{"compound": "Nb2AsP", "space_group": "#44", "system": "(010) surface plane, 5.1 Å slab", "method": "PET-OMat-S (machine-learned potential)", "surface energy σ [J/m2]": 2.35}
{"compound": "Si12C10SnGe", "space_group": "Amm2", "method": "r2SCAN meta-GGA", "mean nearest-neighbour (NN) distance of tin for a coordination number of 4 [angstrom]": 2.516}
{"compound": "Al2Mo", "space_group": "#65", "system": "(010) surface plane, 12.1 Å slab", "method": "DFT (PBE)", "D(E) averaged from about 0.2 eV below to about 0.2 eV above E_F [states/eV per atom]": 0.930}
{"compound": "Hg3Li", "space_group": "#194", "system": "Ag substitutional on Li, biaxial ε_∥ = +1.2% on (0001), doping level 1/6", "method": "r2SCAN meta-GGA", "D(E) averaged from about 0.4 eV below to about 0.4 eV above E_F [states/eV per atom]": 0.262}